compound, space group, theory, n_HSE06, HSE06 birefringence, measured
rutile magnesium difluoride, No. 136, "HSE06, on the structure from r2SCAN+rVV10, of the electrons alone, at long wavelengths", 1.386, 0.012, "refractive index 1.384 (middle of the visible, about 550 nm), size of the birefringence 0.012 (single crystal, at 589.3 nm)"